First-principles data

RhTeY (space group No. 216) by rSCAN -> volume per atom 23 Å³ per atom